Within GGA-PBEsol, EuIrCuZn in R3m is found to have an enthalpy of formation of -0.24 eV atom⁻¹.
Within r²SCAN, InY$_2$Ag in P4/mmm is found to have an enthalpy of formation of -0.50 eV atom⁻¹.
Within DFT-LDA, Ti$_3$Mo$_2$Cu in P4/mmm is found to have an enthalpy of formation of -0.13 eV atom⁻¹.
Within HSE, BaSrMg$_2$ in P4/mmm is found to have an enthalpy of formation of -0.05 eV atom⁻¹.
K2HgTe in Fm-3m was studied in GGA-PBEsol, where its enthalpy of formation equals -0.73 eV atom⁻¹.
TaNb$_2$MoP$_4$ in P3m1 was studied in SCAN, where its enthalpy of formation equals -0.90 eV atom⁻¹.
Within r²SCAN, CuSiAsTe in R3m is found to have an enthalpy of formation of -0.03 eV atom⁻¹.
Within GGA-PBEsol, In$_2$Sc$_3$P$_4$N in Cm is found to have an enthalpy of formation of -0.82 eV atom⁻¹.